Relaxed structures from a DFT study of Sc on Si's site next to Sc on Si's site in SiC (P63mc)

They can include metastable forms and reference structures, such as a clean host or a free molecule. Learned potentials proposed many of the starting structures, and made any amorphous part.

A periodic cell (C80Sc2Si78, charge -1, net moment 1 μB), relaxed in HSE06:
160
Lattice="-6.1558 10.6622 0 7.6948 -2.6655 -10.0772 -12.3116 -5.3311 0" pbc="T T T"
Si -6.162 -5.315 -10.076
Si 0.005 0.003 -10.075
Si -1.434 2.623 -10.063
Si 4.613 2.645 -10.075
C -6.16 -5.327 -8.186
C -3.086 -5.332 -8.188
C -7.696 -2.671 -8.185
C -4.618 -2.662 -8.189
C -1.539 -2.662 -8.187
C 1.535 -2.668 -8.192
C 4.614 -2.666 -8.186
C -9.229 -0.002 -8.192
C -6.155 0 -8.192
C -3.075 0.005 -8.188
C 0.001 0.004 -8.187
C 3.075 -0.006 -8.188
C -10.779 2.663 -8.188
C -7.698 2.664 -8.2
C -1.529 2.666 -8.181
C 1.544 2.665 -8.188
C -6.161 5.333 -8.196
C 0.004 5.329 -8.187
C -4.616 2.672 -8.012
C -3.08 5.327 -8.01
Si -4.623 -6.221 -7.562
Si -6.153 -3.553 -7.555
Si -3.079 -3.551 -7.564
Si 0 -3.56 -7.561
Si -7.691 -0.887 -7.563
Si -4.615 -0.883 -7.561
Si -1.541 -0.886 -7.559
Si 1.534 -0.896 -7.56
Si 4.616 -0.892 -7.558
Si -9.232 1.778 -7.566
Si 3.077 1.772 -7.559
Si -7.69 4.44 -7.573
Si 1.542 4.444 -7.558
Si -0.005 7.104 -7.557
Si -6.153 1.781 -7.538
Si -3.081 1.784 -7.532
Si 0.006 1.777 -7.547
Si -4.619 4.444 -7.499
Si -1.54 4.447 -7.527
Si -3.082 7.102 -7.532
C -7.696 -6.218 -5.662
C -9.239 -3.559 -5.671
C -6.153 -3.553 -5.657
C -3.078 -3.553 -5.669
C -10.768 -0.89 -5.661
C -7.695 -0.888 -5.674
C -4.615 -0.883 -5.663
C -1.539 -0.89 -5.665
C 1.531 -0.892 -5.667
C -12.314 1.774 -5.662
C -9.233 1.775 -5.672
C 0.005 1.774 -5.655
C -10.776 4.442 -5.667
C -7.683 4.434 -5.683
C -6.153 7.104 -5.665
C -6.171 1.768 -5.647
C -3.058 1.775 -5.639
C -1.521 4.433 -5.632
C -4.631 4.452 -5.609
C -3.081 7.126 -5.641
Si -7.703 -2.663 -5.058
Si -10.77 2.661 -5.05
Si -9.214 5.32 -5.08
Si -6.16 -5.334 -5.036
Si -10.771 -2.667 -5.036
Si -4.614 -2.657 -5.036
Si -1.532 -2.669 -5.049
Si -12.306 -0.001 -5.027
Si -9.23 0 -5.042
Si -6.16 0.003 -5.042
Si -3.072 0.006 -5.038
Si -0.003 -0.003 -5.037
Si 3.068 -0.005 -5.049
Si -7.695 2.662 -5.041
Si -4.619 2.663 -5.041
Si -1.53 2.663 -5.019
Si -6.157 5.331 -5.027
Si -3.076 5.334 -5.038
Si -4.619 7.997 -5.032
Si -1.544 7.996 -5.038
C -9.253 -5.34 -3.172
C -7.715 -2.657 -3.192
C -9.232 0.003 -3.154
C -6.157 0.009 -3.167
C -3.077 0.01 -3.162
C -13.858 2.656 -3.163
C -10.758 2.661 -3.17
C -7.69 2.666 -3.154
C -9.193 5.311 -3.216
C -7.681 7.989 -3.168
C -10.78 -2.666 -3.149
C -4.613 -2.65 -3.127
C -12.305 0.005 -3.14
C -0.009 -0.003 -3.149
C -4.616 2.659 -3.146
C -1.536 2.667 -3.136
C -12.324 5.322 -3.129
C -6.152 5.33 -3.142
C -3.074 5.327 -3.146
C -4.617 7.994 -3.146
Si -10.72 6.19 -2.623
Si -10.784 -4.444 -2.517
Si -7.745 -4.414 -2.537
Si -12.315 -1.773 -2.511
Si -9.245 -1.772 -2.515
Si -6.206 -1.756 -2.533
Si -3.033 -1.753 -2.523
Si -13.853 0.884 -2.513
Si -10.766 0.891 -2.513
Si -7.694 0.892 -2.519
Si -4.619 0.883 -2.522
Si -1.543 0.893 -2.51
Si -12.311 3.505 -2.526
Si -15.387 3.552 -2.524
Si -9.225 3.551 -2.536
Si -6.151 3.551 -2.52
Si -3.082 3.551 -2.517
Si -7.683 6.218 -2.53
Si -4.609 6.217 -2.518
Si -6.151 8.882 -2.514
C -10.537 6.081 -0.813
C -6.373 -1.667 -0.709
C -12.312 3.339 -0.7
C -14.066 6.346 -0.715
C -9.04 8.991 -0.696
C -10.827 -4.44 -0.624
C -12.331 -1.764 -0.62
C -9.31 -1.741 -0.623
C -13.873 0.853 -0.62
C -10.762 0.874 -0.621
C -7.715 0.922 -0.625
C -4.626 0.877 -0.626
C -1.538 0.925 -0.618
C -9.222 3.534 -0.635
C -3.093 3.543 -0.621
C -15.375 3.557 -0.63
C -6.151 3.553 -0.622
C -7.642 6.225 -0.631
C -4.6 6.219 -0.623
C -6.112 8.884 -0.621
Sc -12.36 5.334 -0.057
Sc -10.793 8.024 -0.056
Si -10.807 -2.66 -0.003
Si -7.783 -2.622 -0.025
Si -12.313 0.005 -0.003
Si -9.244 0.008 0
Si -6.194 0.017 -0.013
Si -3.056 0.019 -0.007
Si -0.022 0.001 -0.001
Si -13.85 2.628 -0.013
Si -10.774 2.638 -0.009
Si -16.903 2.667 -0.003
Si -4.621 2.651 -0.002
Si -6.125 5.329 0
Si -15.435 5.35 -0.02
Si -7.653 8.014 -0.007

A periodic cell (C80Sc2Si78), relaxed in HSE06:
160
Lattice="-6.1558 10.6622 0 7.6948 -2.6655 -10.0772 -12.3116 -5.3311 0" pbc="T T T"
Si -4.611 -7.97 -10.072
Si -0.092 -5.359 -10.067
Si -6.156 -5.32 -10.072
Si -3.11 -5.332 -10.074
Si -7.67 -2.679 -10.072
Si -4.622 -2.679 -10.075
Si 1.536 -2.604 -10.051
Si -9.2 0.003 -10.073
Si 0.001 -0.017 -10.073
Si 1.626 2.646 -10.056
Si 0.065 5.428 -10.061
C -6.156 -5.329 -8.182
C -3.082 -5.33 -8.186
C -7.692 -2.671 -8.185
C -4.618 -2.668 -8.186
C -1.539 -2.666 -8.189
C 1.546 -2.666 -8.181
C 4.619 -2.666 -8.189
C -9.228 -0.003 -8.188
C -6.157 -0.006 -8.19
C -3.079 0.001 -8.193
C 0.005 -0.001 -8.188
C 3.077 -0.003 -8.192
C -10.773 2.67 -8.184
C -7.701 2.663 -8.19
C -4.623 2.662 -8.193
C 1.544 2.664 -8.183
C -6.158 5.326 -8.189
C 0.008 5.336 -8.181
C -1.532 2.671 -8.058
C -3.076 5.332 -8.034
Si -4.617 -6.217 -7.55
Si -6.152 -3.554 -7.551
Si -3.081 -3.554 -7.555
Si 0.002 -3.557 -7.564
Si -7.692 -0.891 -7.558
Si -4.613 -0.887 -7.562
Si -1.54 -0.881 -7.566
Si 4.616 -0.893 -7.559
Si -9.235 1.775 -7.557
Si -6.153 1.777 -7.567
Si -3.07 1.787 -7.555
Si 3.081 1.771 -7.554
Si -7.701 4.439 -7.557
Si 1.543 4.445 -7.554
Si 1.538 -0.886 -7.549
Si -0.01 1.78 -7.536
Si -4.605 4.434 -7.542
Si -1.544 4.439 -7.518
Si -3.069 7.099 -7.526
Si -0.001 7.111 -7.55
C -7.701 -6.222 -5.671
C -9.237 -3.56 -5.667
C -6.153 -3.552 -5.658
C -3.078 -3.552 -5.654
C -10.77 -0.89 -5.66
C -7.696 -0.89 -5.666
C -4.615 -0.887 -5.668
C -1.537 -0.879 -5.674
C 1.537 -0.89 -5.66
C -12.314 1.778 -5.66
C -9.236 1.776 -5.665
C -6.157 1.779 -5.677
C -3.089 1.778 -5.655
C -10.77 4.446 -5.654
C -7.696 4.444 -5.664
C -6.148 7.105 -5.674
C 0.014 1.769 -5.643
C -4.623 4.43 -5.648
C -1.52 4.451 -5.623
C -3.077 7.125 -5.637
Si -6.167 -5.336 -5.052
Si -7.703 -2.671 -5.056
Si -1.529 -2.655 -5.069
Si -6.155 0.008 -5.065
Si -7.691 2.662 -5.053
Si -6.146 5.324 -5.056
Si -4.617 -2.655 -5.034
Si -12.307 0.002 -5.025
Si -9.234 0 -5.041
Si -3.078 0.011 -5.049
Si 0.002 0.002 -5.035
Si 3.075 -0.004 -5.04
Si -13.851 2.668 -5.031
Si -10.778 2.663 -5.043
Si -4.62 2.661 -5.036
Si -1.536 2.667 -5.045
Si 1.539 2.663 -5.035
Si -9.228 5.332 -5.029
Si -3.073 5.331 -5.045
Si -4.614 7.999 -5.035
C -9.243 -5.335 -3.153
C -7.72 -2.676 -3.175
C -6.157 0.02 -3.182
C -3.073 0.015 -3.167
C -10.783 2.661 -3.164
C -7.683 2.662 -3.173
C -1.539 2.667 -3.15
C -12.336 5.318 -3.184
C -6.132 5.325 -3.172
C -3.073 5.328 -3.15
C -7.673 8.017 -3.195
C -10.778 -2.664 -3.148
C -4.616 -2.645 -3.124
C -12.305 0.001 -3.141
C -9.234 0.002 -3.15
C -0.001 0.003 -3.148
C -13.85 2.662 -3.146
C -4.617 2.664 -3.145
C -9.219 5.333 -3.114
C -4.614 7.996 -3.147
Si -6.206 -1.752 -2.595
Si -7.643 6.252 -2.599
Si -7.705 -4.451 -2.526
Si -10.777 -4.44 -2.52
Si -12.318 -1.776 -2.519
Si -9.248 -1.776 -2.525
Si -3.03 -1.747 -2.537
Si -13.848 0.884 -2.519
Si -10.776 0.888 -2.512
Si -7.695 0.892 -2.534
Si -4.613 0.888 -2.532
Si -1.537 0.898 -2.518
Si -9.233 3.506 -2.53
Si -15.385 3.551 -2.519
Si -12.315 3.551 -2.518
Si -6.154 3.551 -2.531
Si -3.075 3.553 -2.522
Si -10.819 6.206 -2.535
Si -4.6 6.219 -2.527
Si -6.14 8.896 -2.522
C -6.479 -1.597 -0.747
C -9.232 3.334 -0.696
C -10.947 6.143 -0.745
C -7.363 6.409 -0.746
C -9.036 8.988 -0.704
C -10.78 -4.434 -0.625
C -12.328 -1.777 -0.624
C -9.287 -1.774 -0.629
C -13.849 0.875 -0.624
C -10.795 0.859 -0.62
C -7.699 0.875 -0.636
C -4.609 0.881 -0.63
C -1.522 0.924 -0.622
C -12.332 3.521 -0.626
C -3.08 3.549 -0.624
C -15.375 3.551 -0.625
C -6.155 3.551 -0.63
C -13.898 6.208 -0.63
C -4.569 6.223 -0.629
C -6.079 8.918 -0.626
Sc -9.159 5.361 -0.127
Sc -10.842 8.087 -0.088
Si -9.251 -0.003 0
Si -3.038 0.021 -0.005
Si -13.85 2.648 -0.001
Si -10.785 2.636 -0.008
Si -4.61 2.662 -0.001
Si -15.413 5.324 0
Si -12.35 5.305 -0.01

A periodic cell (C80Sc2Si78, charge -1, net moment 1 μB), relaxed in HSE06:
160
Lattice="-6.1558 10.6622 0 7.6948 -2.6655 -10.0772 -12.3116 -5.3311 0" pbc="T T T"
Si -0.082 -5.352 -10.074
Si -6.156 -5.319 -10.075
Si 1.545 -2.61 -10.055
C -6.155 -5.327 -8.185
C -3.081 -5.328 -8.188
C -7.689 -2.669 -8.187
C -4.616 -2.667 -8.188
C -1.536 -2.664 -8.191
C 1.548 -2.664 -8.182
C 4.622 -2.665 -8.193
C -9.226 -0.001 -8.189
C -6.155 -0.004 -8.192
C -3.076 0.002 -8.195
C 0.007 0.002 -8.19
C 3.078 0 -8.194
C -10.77 2.673 -8.187
C -7.7 2.665 -8.192
C -4.621 2.663 -8.196
C 1.544 2.668 -8.192
C -6.156 5.328 -8.192
C 0.011 5.335 -8.192
C -1.535 2.67 -8.017
C -3.072 5.333 -8.031
Si -4.616 -6.217 -7.554
Si -6.152 -3.552 -7.554
Si -3.078 -3.553 -7.555
Si 0.005 -3.556 -7.564
Si -7.693 -0.889 -7.562
Si -4.611 -0.886 -7.565
Si -1.537 -0.879 -7.566
Si 1.54 -0.883 -7.552
Si 4.616 -0.892 -7.565
Si -9.235 1.776 -7.561
Si -6.152 1.779 -7.57
Si 3.076 1.779 -7.565
Si -7.698 4.442 -7.559
Si 1.539 4.445 -7.561
Si 0.002 7.104 -7.562
Si -3.072 1.788 -7.542
Si -0.003 1.787 -7.535
Si -4.602 4.437 -7.542
Si -1.536 4.443 -7.516
Si -3.066 7.099 -7.528
C -7.701 -6.221 -5.676
C -9.236 -3.558 -5.672
C -6.152 -3.551 -5.661
C -3.076 -3.551 -5.658
C -10.768 -0.888 -5.661
C -7.694 -0.889 -5.668
C -4.614 -0.886 -5.672
C -1.536 -0.879 -5.675
C 1.538 -0.889 -5.661
C -12.313 1.779 -5.667
C -9.235 1.777 -5.668
C -6.156 1.78 -5.681
C -10.77 4.447 -5.661
C -7.695 4.445 -5.668
C -6.147 7.106 -5.675
C -3.093 1.776 -5.647
C 0.019 1.768 -5.639
C -4.624 4.431 -5.648
C -1.519 4.456 -5.618
C -3.076 7.127 -5.638
Si -6.166 -5.336 -5.056
Si -7.701 -2.671 -5.058
Si -1.527 -2.657 -5.059
Si -6.153 0.009 -5.065
Si -7.69 2.665 -5.056
Si -10.77 -2.666 -5.036
Si -4.613 -2.654 -5.035
Si -12.306 0.004 -5.027
Si -9.233 0.001 -5.044
Si -3.077 0.01 -5.046
Si 0.003 0.001 -5.033
Si 3.075 -0.002 -5.043
Si -13.849 2.669 -5.034
Si -10.779 2.665 -5.049
Si -4.621 2.663 -5.032
Si -1.535 2.668 -5.048
Si -9.228 5.332 -5.024
Si -6.148 5.326 -5.044
Si -3.073 5.333 -5.043
Si -4.615 7.999 -5.032
C -9.243 -5.333 -3.155
C -7.717 -2.675 -3.176
C -9.232 0.003 -3.152
C -6.154 0.021 -3.184
C -3.072 0.016 -3.168
C -10.783 2.659 -3.17
C -7.681 2.663 -3.179
C -1.538 2.668 -3.152
C -12.338 5.318 -3.19
C -6.139 5.328 -3.169
C -7.672 8.01 -3.193
C -10.775 -2.662 -3.149
C -4.613 -2.643 -3.132
C -12.304 0.003 -3.142
C 0 0.002 -3.146
C -13.849 2.663 -3.149
C -4.617 2.666 -3.144
C -9.221 5.332 -3.127
C -3.074 5.331 -3.149
C -4.615 7.996 -3.146
Si -6.2 -1.753 -2.589
Si -7.703 -4.45 -2.528
Si -10.777 -4.439 -2.519
Si -12.317 -1.775 -2.52
Si -9.245 -1.775 -2.524
Si -3.022 -1.75 -2.535
Si -13.848 0.885 -2.519
Si -10.774 0.889 -2.514
Si -7.692 0.895 -2.537
Si -4.61 0.889 -2.531
Si -1.536 0.898 -2.518
Si -9.232 3.513 -2.541
Si -15.387 3.551 -2.519
Si -12.313 3.553 -2.522
Si -6.154 3.56 -2.528
Si -3.075 3.555 -2.522
Si -10.814 6.206 -2.541
Si -4.607 6.218 -2.516
Si -7.647 6.251 -2.533
Si -6.145 8.891 -2.509
C -10.972 6.165 -0.76
C -6.462 -1.6 -0.744
C -9.227 3.297 -0.715
C -7.48 6.349 -0.713
C -9.018 8.993 -0.709
C -10.778 -4.427 -0.626
C -12.327 -1.776 -0.625
C -9.285 -1.773 -0.629
C -13.842 0.875 -0.624
C -10.794 0.852 -0.622
C -7.694 0.873 -0.639
C -4.604 0.885 -0.631
C -1.517 0.929 -0.623
C -12.329 3.522 -0.629
C -15.372 3.552 -0.626
C -6.151 3.56 -0.631
C -3.077 3.553 -0.625
C -13.904 6.211 -0.632
C -4.563 6.219 -0.622
C -6.079 8.93 -0.618
Sc -9.214 5.321 -0.081
Sc -10.815 8.09 -0.091
Si -12.3 -5.31 -0.001
Si -10.801 -2.664 0
Si -15.369 -0.005 0
Si -12.317 -0.014 -0.001
Si -9.246 -0.003 -0.002
Si -3.029 0.017 -0.012
Si -13.849 2.649 -0.005
Si -10.783 2.628 -0.013
Si -16.9 2.668 -0.003
Si -7.681 2.655 -0.002
Si -4.613 2.671 -0.006
Si -15.415 5.326 -0.004
Si -12.352 5.313 -0.018
Si -6.116 5.358 -0.015
Si -7.611 8.037 -0.024

A periodic cell (C80Sc2Si78, charge -2), relaxed in HSE06:
160
Lattice="-6.1558 10.6622 0 7.6948 -2.6655 -10.0772 -12.3116 -5.3311 0" pbc="T T T"
C -6.158 -5.326 -8.188
C -3.085 -5.331 -8.189
C -7.695 -2.671 -8.186
C -4.615 -2.661 -8.191
C -1.536 -2.663 -8.188
C 1.538 -2.67 -8.195
C 4.617 -2.665 -8.189
C -9.227 -0.001 -8.193
C -6.154 -0.001 -8.195
C -3.073 0.006 -8.191
C 0.004 0.002 -8.188
C 3.076 -0.007 -8.191
C -10.778 2.664 -8.189
C -7.696 2.666 -8.201
C -1.529 2.666 -8.186
C 1.546 2.664 -8.189
C -6.158 5.331 -8.199
C 0.005 5.329 -8.189
C -4.614 2.67 -8.006
C -3.077 5.327 -7.998
Si -4.621 -6.22 -7.559
Si -6.151 -3.552 -7.555
Si -3.077 -3.55 -7.562
Si 0.003 -3.563 -7.565
Si -7.689 -0.887 -7.566
Si -4.612 -0.88 -7.564
Si -1.539 -0.885 -7.562
Si 1.535 -0.898 -7.564
Si 4.617 -0.892 -7.56
Si -9.229 1.779 -7.568
Si 0 1.78 -7.557
Si 3.076 1.771 -7.562
Si -7.688 4.442 -7.571
Si 1.542 4.444 -7.562
Si -0.004 7.103 -7.56
Si -6.148 1.784 -7.541
Si -3.077 1.789 -7.537
Si -4.614 4.441 -7.506
Si -1.542 4.442 -7.532
Si -3.079 7.098 -7.534
C -7.696 -6.217 -5.667
C -9.238 -3.559 -5.674
C -6.152 -3.551 -5.661
C -3.079 -3.551 -5.668
C -10.767 -0.889 -5.663
C -7.695 -0.887 -5.676
C -4.615 -0.881 -5.668
C -1.538 -0.89 -5.667
C 1.531 -0.893 -5.67
C -12.313 1.776 -5.663
C -9.233 1.777 -5.673
C 0.005 1.774 -5.659
C -10.777 4.444 -5.666
C -7.689 4.438 -5.678
C -6.152 7.105 -5.667
C -6.174 1.77 -5.648
C -3.057 1.776 -5.64
C -1.518 4.433 -5.631
C -4.633 4.453 -5.609
C -3.08 7.129 -5.641
Si -7.701 -2.663 -5.059
Si 3.068 -0.006 -5.051
Si -9.223 5.326 -5.059
Si -6.161 -5.33 -5.026
Si -4.615 -2.654 -5.027
Si -1.533 -2.67 -5.048
Si -12.305 0 -5.028
Si -9.229 0.002 -5.043
Si -6.159 0.005 -5.044
Si -3.073 0.008 -5.04
Si -0.003 -0.002 -5.04
Si -10.768 2.665 -5.048
Si -7.696 2.666 -5.038
Si -4.62 2.664 -5.045
Si -1.529 2.664 -5.021
Si 1.54 2.664 -5.039
Si -6.159 5.331 -5.025
Si -3.077 5.334 -5.043
Si -4.619 7.997 -5.033
Si -1.543 7.999 -5.039
C -9.255 -5.339 -3.176
C -10.779 -2.665 -3.151
C -7.716 -2.655 -3.198
C -9.231 0.004 -3.155
C -6.158 0.012 -3.171
C -3.076 0.013 -3.166
C -0.009 -0.003 -3.15
C -13.857 2.657 -3.166
C -10.756 2.664 -3.171
C -7.693 2.67 -3.152
C -9.208 5.321 -3.195
C -7.681 7.988 -3.17
C -4.618 -2.647 -3.138
C -12.303 0.007 -3.14
C -4.616 2.661 -3.148
C -1.535 2.669 -3.137
C -12.327 5.328 -3.137
C -6.155 5.332 -3.14
C -3.073 5.328 -3.148
C -4.618 7.994 -3.147
Si -10.783 -4.445 -2.518
Si -7.74 -4.415 -2.54
Si -12.313 -1.771 -2.512
Si -9.241 -1.772 -2.515
Si -6.202 -1.758 -2.537
Si -3.038 -1.756 -2.526
Si -13.852 0.886 -2.514
Si -10.764 0.896 -2.512
Si -7.692 0.894 -2.518
Si -4.619 0.883 -2.525
Si -1.544 0.893 -2.512
Si -12.309 3.514 -2.527
Si -15.385 3.554 -2.526
Si -9.228 3.561 -2.521
Si -6.153 3.552 -2.519
Si -3.081 3.551 -2.519
Si -10.737 6.204 -2.543
Si -7.692 6.218 -2.517
Si -4.611 6.216 -2.518
Si -6.154 8.881 -2.513
C -10.587 6.125 -0.769
C -6.375 -1.669 -0.72
C -2.853 -1.65 -0.709
C -12.311 3.312 -0.71
C -14.067 6.346 -0.724
C -10.824 -4.441 -0.625
C -12.327 -1.762 -0.621
C -9.307 -1.743 -0.623
C -13.874 0.846 -0.621
C -10.754 0.872 -0.621
C -7.708 0.92 -0.624
C -4.622 0.875 -0.629
C -1.531 0.934 -0.619
C -9.207 3.535 -0.626
C -3.091 3.541 -0.623
C -15.371 3.556 -0.632
C -6.146 3.551 -0.623
C -7.642 6.215 -0.624
C -4.596 6.217 -0.623
C -6.105 8.883 -0.621
Sc -12.339 5.313 -0.072
Sc -10.759 8.04 -0.065
Si -10.802 -2.66 -0.004
Si -13.851 -2.646 0
Si -7.771 -2.629 -0.036
Si -12.308 0.008 -0.005
Si -9.238 0.005 -0.003
Si -6.192 0.007 -0.02
Si -3.046 0.022 -0.013
Si -0.019 0 -0.003
Si -13.844 2.624 -0.018
Si -10.762 2.643 -0.017
Si -4.621 2.649 -0.005
Si -16.898 2.667 -0.006
Si -7.692 2.67 -0.002
Si -9.192 5.319 -0.018
Si -6.131 5.33 -0.004
Si -3.082 5.309 0
Si -15.424 5.354 -0.024
Si -7.651 8.006 -0.015
